First-principles data

Formula	Symmetry	Case	Theory	Remark	Result
PdHgPb4	#97	-	optB88-vdW	-	volume per atom 27 Å³ per atom
θ-Al2O3	C2/m	-	DFT-LDA	-	electron effective mass 0.39 m0
K3Cl2I	#187	-	MACE-MPA-0 (machine-learned potential)	-	Hill shear modulus 7.82 GPa; Hill-averaged Young's modulus 20.28 GPa; single-crystal elastic constant C11 26.43 GPa; single-crystal elastic constant C12 13.96 GPa; single-crystal elastic constant C13 8.05 GPa; single-crystal elastic constant C33 36.54 GPa
CrMoO6	#123	-	DFT (PBEsol)	doubtful	net magnetic moment μ 0.0 μB per atom
W7Mo	#12	-	SevenNet-0 (machine-learned potential)	-	volume per atom 16 Å³ per atom
GeCSi2O8	#5	-	MACE-MPA-0 (machine-learned potential)	-	Hill shear modulus 41.55 GPa; Hill-averaged Young's modulus 88.30 GPa
TaNbN2	#44	-	DFT (PBEsol)	-	mh* (harmonic average over directions) 0.157 m0; Hill shear modulus 259.7 GPa; Hill-averaged Young's modulus 624.5 GPa; ν_VRH 0.202; vL (polycrystal) 7.690 km/s
CsCdClI2	#47	(010) plane strained biaxially by +1%, remaining dimensions unchanged	HSE06@PBE	-	calculated minimum direct energy gap 2.615 eV
Na4MnFe3O8	#10	-	PBE+U	-	maximum site-projected spin moment 4.280 μB
V2Se3S	-	sheet	DFT (PBE)	-	work function φ 5.0 eV
NbTaSi2	#123	-	DFT-LDA	-	D(E) averaged from about 0.2 eV below to about 0.2 eV above EF 0.663 states/eV per atom; Fermi velocity averaged over the Fermi surface 5.493 10⁵ m/s
CuAl3	#166	-	vdW-DF-cx	doubtful	D(E) averaged from about 0.2 eV below to about 0.2 eV above EF 0.412 states/eV per atom; Fermi velocity averaged over the Fermi surface 9.259 10⁵ m/s